HSE06 gives GaNiV (space group I4mm) (same cell size and shape as VRuGa) a calculated band gap of 0.00 eV.

HLE16 predicts that TcKRb<sub>2</sub>O<sub>4</sub> (space group I-4) (pressure: 10 GPa) has a calculated band gap of 0.85 eV.

rigid-ion Morse (force field) predicts that SrCaO2 (space group R-3m) (-3% biaxial strain in the (11-20) plane) has an energy relative to the unstrained cell of 16.16 meV/atom and a mean in-plane stress, positive in tension of -5.928 GPa.

r²SCAN predicts that CaAl2As2 (space group R-3m) (on the lattice of CaIn2As2) has a mean distance to the nearest neighbour of 2.742 Å and a mean distance from the Al site to its 4 nearest neighbours of 2.643 Å.

PBEsol predicts that Na<sub>2</sub>CsBN<sub>2</sub> (space group I4/mmm) has a hole mass (harmonic mean over directions) of 2.828 m_e, a shear modulus (Hill average) of 21.12 GPa, a Young's modulus (Hill average) of 54.60 GPa, an elastic constant C11 of 74.89 GPa and an elastic constant C12 of 30.52 GPa.

r2SCAN+D4 gives Ga<sub>4</sub>InAgTe<sub>4</sub>Se<sub>4</sub> (space group P-42m) a hole mass (harmonic mean over directions) of 0.301 m_e.

HSE06 predicts that Ti<sub>6</sub>Hf<sub>3</sub>CN<sub>2</sub> (space group C2/m) has a volume of 15.0 Å³/atom.

GW (G0W0 from PBE) predicts that AuLaSO<sub>2</sub> (space group P2<sub>1</sub>) has a calculated band gap of 2.56 eV.

PET-OMAD-S (machine-learned potential) predicts that GaPt<sub>2</sub>TiSr (space group I-4m2) has a volume of 19.7 Å³/atom.

PBEsol gives As1 Br6 Li2 Rb1 (space group No. 148) (on the lattice of RbLi2SbBr6) (remark: without LO-TO splitting) a top optical phonon of 276 cm-1.

PBEsol gives FeB-type ZrSi a bulk modulus of 152 GPa.

PET-OMAD-S (machine-learned potential) predicts that MoTa<sub>3</sub> (space group P4/mmm) has an energy of formation of -0.07 eV/atom.